Computed values

compound  functional  shortest Hf-C bond length to the leaving ligand in the reactant [angstrom]  maximum Hf–C bond distance to the dissociating ligand in the undissociated reactant [angstrom]  total Mayer-Wiberg bond order to the leaving ligand  atoms-in-molecules (AIM) charge on the leaving ligand in the reactant [e]  vertical bond dissociation energy, electronic energy only [kJ mol⁻¹]
gas-phase reaction HfCp2Cl2 → HfCpCl2 + Cp  PBE0-D3(BJ)  2.480  2.519  1.29  -0.46  485